DFT results

LiCl (100) surface in No. 136, 13.1 Å thick film by DFT (PBEsol) => surface formation energy 0.18 J m-2
Sc2CuSe (010) surface in No. 63, 10.5 Å thick film by DFT (PBEsol) => surface formation energy 0.47 J m-2
Zr2TiO6 (100) surface in No. 136, 4.8 Å thick film by DFT (r2SCAN) => surface formation energy 1.09 J m-2
CaLaCuTe3 (010) surface in No. 11, 6.4 Å thick film by DFT (r2SCAN) => surface formation energy 0.68 J m-2
AuGaSe2 (101) surface in No. 84, 17.6 Å thick film by DFT (r2SCAN) => surface formation energy 0.27 J m-2
YFePdSi2 (100) surface in No. 119, 7.9 Å thick film by HISS (remark: doubtful: it includes the strain energy of another functional's geometry) => surface formation energy 1.12 J m-2
Ca4MgTe5 (11-20) surface in No. 166, 6.6 Å thick film by DFT (PBEsol) => surface formation energy 0.71 J m-2
Zr2PbC MAX phase (11-20) surface, 8.4 Å thick film by DFT (r2SCAN) => surface formation energy 1.83 J m-2